{"compound": "otherwise clean Ge(001)-2×1 at ε∥ = +1.5%", "system": "reaction BH2* → BH* + H* (decomposition of an adsorbed fragment; the group's H moves to a surface Ge atom that is three or more bonds from its site, and its B atom bonds to a surface Ge atom that is bonded to its site) at the two atoms of one dimer (Ge-BH2 and Ge-H), surface supercell of 2.64 nm²", "method": "r2SCAN+rVV10", "remark": "the surface rearranged as it relaxed", "H-Ge distance at the transition state (a bond that the reaction forms) [Å]": 1.72, "B-Ge distance at the transition state (a bond that the reaction forms) [Å]": 2.05, "B-H distance at the transition state (a bond that the reaction breaks) [Å]": 2.00, "lower bound on the transition state's imaginary frequency [cm-1]": 842}